Computed values

nitrogen substituting for oxygen in amorphous gallium zinc oxide with Ga:Zn = 1:2, charge +1, as N bonded to an O, with O bonded to Zn at 1.94 Å, Zn at 2.03 Å, Zn at 2.23 Å, and N bonded to Zn at 1.96 Å, Zn at 2.00 Å, Zn at 2.00 Å by DFT-r2SCAN (remark: a learned potential made the glass; the holes would rather be in the valence band) => O-N bond length 1.573 Å, highest harmonic wavenumber of the defect's atoms, with the host held 696 cm-1, Bader charge of that O -0.92 e, Bader charge of that N -0.90 e
N on O's site in amorphous InGaZnO4 of low density (5.53 g/cm³), charge +1, as N bonded to an O, with O bonded to In at 2.10 Å, Zn at 2.11 Å, and N bonded to Ga at 1.95 Å, Zn at 2.03 Å, In at 2.28 Å by DFT-r2SCAN (remark: a learned potential made the glass) => O-N bond length 1.533 Å, highest harmonic wavenumber of the defect's atoms, with the host held 735 cm-1, Bader charge of that O -0.89 e, Bader charge of that N -0.88 e